Sn2Ge3SSe4 (space group R3m) / MACE-MPA-0 (machine-learned potential) (remark: without LO-TO splitting) / highest zone-center phonon: 225 cm-1
Zr4N2O5 (space group I4cm), +2% (110) biaxial strain / r2SCAN meta-GGA (remark: without LO-TO splitting) / highest zone-center phonon: 745 cm-1
Cu7SrO12 (space group Im-3) / AM05 / density of states within about 0.4 eV of the Fermi level: 0.588 states/eV per atom
C18H4F4N4S4 (space group P-1), under 3 GPa pressure / r2SCAN+D3(BJ) (remark: doubtful) / electron effective mass: 1.46 m_e